First-principles data

The (0001) surface of Zn(OH)2·H2O [P31c] was studied in r2SCAN, where its surface energy equals 0.4 J/m2.
The (101̄1) surface plane of (As₂)(S₆)₂(As₄O₆)₂ [R3̄m] was studied in r2SCAN+rVV10 (remark: perhaps lowered by a distortion), where its surface energy equals 0.0 J/m2.
The (0001) surface plane of copper zinc manganese sulfide (Cu₃ZnMnS₅) [R3m] was studied in r2SCAN, where its surface energy equals 0.5 J/m2.
Within r2SCAN+rVV10, the (0001) surface plane of strontium calcium silver arsenide (SrCaAg₂As₂) [P3̄m1] is found to have a surface energy of 1.0 J/m2.
The (111) surface of pyrochlore La2Hf2O7 [Fd-3m] was studied in r2SCAN, where its surface energy equals 1.2 J/m2.
The (011̄5) surface plane of paraelectric LiTaO₃ was studied in r2SCAN, where its surface energy equals 1.3 J/m2.
The (101) surface plane of BeSiP₂ [I4̄2d] was studied in r2SCAN, where its surface energy equals 1.3 J/m2.
The (101) surface of Cu2BeSiSe4 [I-42m] was studied in r2SCAN, where its surface energy equals 0.4 J/m2.
The (131) surface plane of gamma-Bi₂MoO₆ was studied in r2SCAN, where its surface energy equals 0.6 J/m2.
Within r2SCAN+rVV10, the (010) surface of In3SbTe2 [Immm] is found to have a surface energy of 0.4 J/m2.
Within r2SCAN, the (112̄0) surface plane of SrCaMn₂Bi₂H₂ [P3m1] is found to have a surface energy of 0.5 J/m2.
Within r2SCAN, the (0001) surface plane of scandium aluminum oxide (ScAlO₃) [R3c] (remark: may be polar) is found to have a surface energy of 2.0 J/m2.
Within r2SCAN, the (311) surface plane of barium lanthanum telluride (BaLa₂Te₄) [Fd3̄m] is found to have a surface energy of 0.4 J/m2.
Within r2SCAN, the (0001) surface of NaPd3Hg5 [P6/mmm] is found to have a surface energy of 0.4 J/m2.
The (101̄7) surface plane of barium lanthanum oxide (Ba₃La₄O₉) [R3] was studied in r2SCAN, where its surface energy equals 0.8 J/m2.
The (211) surface plane of bismuth tungsten oxide (Bi₂W₂O₉) [Pbcn] was studied in r2SCAN, where its surface energy equals 0.7 J/m2.
Within r2SCAN, the (021) surface plane of intermetallic RuPtAl₂ [P2₁] is found to have a surface energy of 2.1 J/m2.
Within r2SCAN, the (310) surface plane of scandium zinc nitride (Sc₃ZnN) [Pm3̄m] is found to have a surface energy of 1.8 J/m2.
The (100) surface of NaZnSb [Pnma] was studied in r2SCAN, where its surface energy equals 0.3 J/m2.
Within r2SCAN+D4, the (011) surface plane of SiB₂C₄SOClF₂₇ [P1] is found to have a surface energy of 0.1 J/m2.
Within r2SCAN+rVV10, the (131) surface of RbAgCdTe2 [Cccm] is found to have a surface energy of 0.3 J/m2.
Within r2SCAN+rVV10, the (331) surface plane of antifluorite Mg₂Sn [Fm3̄m] is found to have a surface energy of 0.8 J/m2.
Within r2SCAN, the (110) surface of LaPdSi3 [I4mm] is found to have a surface energy of 1.1 J/m2.
Within r2SCAN, the (111) surface plane of molybdenum ruthenium silicide (Mo₄RuSi₃) [I4/mcm] is found to have a surface energy of 2.4 J/m2.